Calculated properties

Formula, Symmetry, Functional, net magnetization [Bohr magnetons per atom]
Al8C3N4, #166, r2SCAN, 0.00
KFe2TaSe4, Cm, r2SCAN+rVV10, 0.00
1T-RhTe2, P-3m1, r2SCAN+rVV10, 0.00
NiHf2N2, #139, r2SCAN, 0.00